We ran HSE on Cs2AgSbF6 (Fm-3m) and found that its calculated smallest valence-to-conduction band gap at the same k-point is 4.449 eV and its median of the optical transition energies is 11.95 eV.

When TaTiNb16 (C2/m) is calculated with r²SCAN, the DOS within ~0.4 eV of EF is 1.397 states/eV per atom.